Calculated properties

Calculations on monoclinic Ag2CdGeSe3Te (No. 8) (+0.8% biaxial strain in the (010) plane) with PET-OMat-S (machine-learned potential) yield a volume of 28.9 A^3/atom.